First-principles data

one Br dopant at a first-layer Ru lattice site of the Ru(10-10) slab, off-site relaxation of Br by rev-vdW-DF2 (remark: metastable, as the impurity lies lower away from the site) => height of Br above the clean surface's top atoms 1.53 Å, displacement of Br from the lattice site 2.03 Å, distance from Br to the nearest Ru 2.48 Å, Bader charge of Br -0.33 e, largest displacement of a host atom 0.13 Å